Computed values

rev-vdW-DF2 gives dissociation of adsorbed cyclo[C(CH2CH3)CH2CH2CH2CH] into cyclo[C(CH2CH3)CH2CH2CHCH]* and H* on Rh(211) a C-H bond length in the transition state (breaking bond) of 1.48 angstrom, an imaginary frequency of the transition state (magnitude, rigid slab) of 826 cm^-1, a total net Bader charge of the adsorbed species in the TS geometry of -0.02 e and a zero-point energy correction to the forward activation energy of -0.13 eV.
rev-vdW-DF2 predicts that the decomposition of surface-bound CH3C(CH)(CH3)NH2 to surface-bound CH3C(C)(CH3)NH2 and hydrogen adatom on Co(0001) has a C-H bond length in the transition state (breaking bond) of 1.62 angstrom, an imaginary frequency of the transition state (magnitude, rigid slab) of 697 cm^-1, a total net Bader charge of the adsorbed species in the TS geometry of -0.45 e and a zero-point energy correction to the forward activation energy of -0.12 eV.
rev-vdW-DF2 predicts that the reaction Ru(Me-amd)* + O* → Ru(CH3NC(CH3)NCH2)* + OH* on Ru(10-15) (Me-amd: N,N'-dimethylacetamidinate) has a C-H bond length in the transition state (breaking bond) of 1.42 angstrom, a H-O bond length in the transition state (forming bond) of 1.29 angstrom, an imaginary frequency of the transition state (magnitude, rigid slab) of 1457 cm^-1, a total net Bader charge of the adsorbed species in the TS geometry of -0.86 e and a zero-point energy correction to the forward activation energy of -0.16 eV.
rev-vdW-DF2 predicts that the reaction CH3CH2CH* → CH3CH2C* + H* on Si-terminated ZrSi2(021) (axes c < a < b) has a C-H bond length in the transition state (breaking bond) of 1.63 angstrom, an imaginary frequency of the transition state (magnitude, rigid slab) of 1073 cm^-1, a total net Bader charge of the adsorbed species in the TS geometry of -1.45 e and a zero-point energy correction to the forward activation energy of -0.14 eV.
rev-vdW-DF2 gives the reaction CH3C(CH)N* + O* → CH2C(CH)N* + OH* on the Mo(111) surface a C-H bond length in the transition state (breaking bond) of 1.47 angstrom, a H-O bond length in the transition state (forming bond) of 1.19 angstrom, an imaginary frequency of the transition state (magnitude, rigid slab) of 1233 cm^-1, a total net Bader charge of the adsorbed species in the TS geometry of -2.44 e and a zero-point energy correction to the forward activation energy of -0.13 eV.
rev-vdW-DF2 gives the reaction CH2CHCH* + O* → CH2CCH* + OH* on the Cu(111) surface a C-H bond length in the transition state (breaking bond) of 1.30 angstrom, a H-O bond length in the transition state (forming bond) of 1.32 angstrom, an imaginary frequency of the transition state (magnitude, rigid slab) of 1411 cm^-1, a total net Bader charge of the adsorbed species in the TS geometry of -1.19 e and a zero-point energy correction to the forward activation energy of -0.15 eV.
rev-vdW-DF2 predicts that the reaction cyclo[C(CH)CCHCHCH]* → cyclo[C(C)CCHCHCH]* + H* on Al/Sc-terminated Al3Sc(111) has a C-H bond length in the transition state (breaking bond) of 1.64 angstrom, an imaginary frequency of the transition state (magnitude, rigid slab) of 1114 cm^-1, a total net Bader charge of the adsorbed species in the TS geometry of -3.22 e and a zero-point energy correction to the forward activation energy of -0.16 eV.
rev-vdW-DF2 predicts that the reaction Ir(acac)3* → Ir(CH3C(O)CC(CH3)O)(acac)2* + H* on Ir(211) (acac: acetylacetonate) has a C-H bond length in the transition state (breaking bond) of 1.43 angstrom, an imaginary frequency of the transition state (magnitude, rigid slab) of 688 cm^-1, a total net Bader charge of the adsorbed species in the TS geometry of -0.49 e and a zero-point energy correction to the forward activation energy of -0.20 eV.